Nb2ZrHfN4 in C2/m, fluorine atom occupying a nitrogen lattice site (next to 2 Hf, 3 Nb and 1 Zr), 12.5% F doping by PBEsol+DMFT => largest local d moment surviving at long times in the paramagnet 0.076 μ_B, largest instantaneous d-shell magnetic moment 1.610 μ_B